| crystal | symmetry | system | theory | remark | ΔEf [eV atom⁻¹] |
|---|---|---|---|---|---|
| yttrium titanium sulfide YTiS | #129 | - | DFT-LDA | doubtful: it includes the strain energy of another functional's geometry | -1.33 |
| RbYSe2 | R-3m | - | MS2 | doubtful: it includes the strain energy of another functional's geometry | -1.89 |
| barium lead sulfide Ba2PbS3 | #164 | - | DFT-LDA | doubtful: it includes the strain energy of another functional's geometry | -1.65 |
| magnesium cadmium mercury telluride MgCd3Hg2Te6 | #156 | - | r2SCAN+D3(BJ)-ATM+SOC | - | -0.50 |
| VMo2NbC4 | Cmmm | - | HSE06 hybrid DFT | - | -0.21 |
| TlGaCl2F4 | #12 | - | DFT (PBEsol) | - | -1.74 |
| La2CdAl7 | P4mm | - | r2SCAN meta-GGA | - | -0.38 |
| zirconium niobium vanadium nitride ZrNbVN3 | #182 | - | rSCAN | - | -1.29 |
| Mg3BN3 | P4/mmm | started as P4/mmm | HSE06 hybrid DFT | doubtful: it includes the strain energy of another functional's geometry | -0.89 |
| Na-Mg-Au-In compound NaMgAu2In2 | #164 | - | r2SCAN meta-GGA | - | -0.39 |
| CaNi4AsP2 | #123 | - | DFT-LDA | - | -0.67 |
| Sr-Ga-Al compound Sr2GaAl | #160 | - | HSE06+D3(BJ) | - | -0.32 |